Q: What does r2SCAN give for Ce2MnCoSb2O2 [Pm]?
A: The V/N is 19.9 Å3/atom.

Q: What does r2SCAN give for Mg5CuAu4 [P4/mmm]?
A: The ε′(633 nm) is -30 and the Im(ε) at 633 nm is 14.

Task: estimate the r2SCAN result for Ga-1212 (Sr₂YCu₂GaO₇).
Answer: bulk modulus B_0 126 GPa

Q: What does r²SCAN+U give for Cs₂BaPu₃O₁₂ [#2]?
A: The average Bader volume per Cs atom is 36.9 Å3, the average Bader volume per Ba atom is 23.7 Å3, the average Bader volume per Pu atom is 13.6 Å3 and the average Bader volume per O atom is 15.6 Å3.

Q: What does r2SCAN give for La₂GdAuO₆ [#2]?
A: The m_e* (DOS) is 2.3 m₀, the N_C (300 K) is 8.8e+19 cm^-3, the energy offset of the next same-spin conduction band is 0.22 eV, the effective mass of holes is 1.9 m₀, the hole DOS effective mass is 1.8 m₀ and the valence band effective density of states N_v at 300 K is 6.1e+19 cm^-3.

Q: What does r²SCAN+rVV10 give for C₁₀H₁₅Cl₂CrO [#2]?
A: The hull distance is 129 meV atom⁻¹, the atomization energy per atom is 4.49 eV atom⁻¹ and the calculated density is 1.60 g/cm³.

Task: estimate the HSE06 result for Sr₄As₂Se [#227].
Answer: calculated minimum vertical gap between the valence and conduction bands 1.58 eV and bandgap calculated with spin–orbit coupling (SOC) 1.52 eV

Q: What does r2SCAN give for Ca₃Mn₂N₄ [#12]?
A: The E_form is -0.92 eV atom⁻¹.